Within r2SCAN-L, FrCdAs in No. 187 is found to have an average DOS within approximately ±0.4 eV of the Fermi level of 0.131 states/eV per atom. CrRuFeGa in F-43m was studied in r2SCAN, where its average DOS within approximately ±0.4 eV of the Fermi level equals 0.967 states/eV per atom, its spin polarisation in the vicinity of the Fermi level equals -9.69 % and its largest atomic spin magnetic moment equals 2.384 Bohr magnetons. Within r2SCAN, Ti$_{2}$Mn in No. 139 is found to have an average DOS within approximately ±0.4 eV of the Fermi level of 1.199 states/eV per atom. Within HSE06, HfNbCr$_{4}$ in No. 216 is found to have an average DOS within approximately ±0.4 eV of the Fermi level of 0.414 states/eV per atom. Mo2IrCo in P4/mmm was studied in r2SCAN+rVV10, where its average DOS within approximately ±0.4 eV of the Fermi level equals 0.628 states/eV per atom. Within vdW-DF3-opt1, CdZn$_{2}$SeTe$_{2}$ in No. 21 is found to have an average DOS within approximately ±0.4 eV of the Fermi level of 0.055 states/eV per atom. A15 Ti$_{3}$Pd was studied in vdW-DF3-opt1, where its average DOS within approximately ±0.4 eV of the Fermi level equals 1.364 states/eV per atom. Within LDA, Nb$_{10}$CuAg in No. 65 (periodic 1/1 multilayer) is found to have an average DOS within approximately ±0.4 eV of the Fermi level of 1.013 states/eV per atom.